Calculated properties

Formula, Case, Theory, "Distance from the Mg atom to its nearest neighbour, Si (charge +2) [Å]"
zinc-blende GeSi, Mg in an interstitial position, r2SCAN, 2.52